Q: What does r²SCAN give for ThFeSe<sub>3</sub> in Cmcm, no. 63?
A: The calculated electronic band gap is 0.60 eV.

Task: estimate the HSE06@PBE result for Ga3P2As in P3m1 (+1.6% biaxial strain in the (0001) plane, other dimensions held).
Answer: calculated electronic band gap 1.82 eV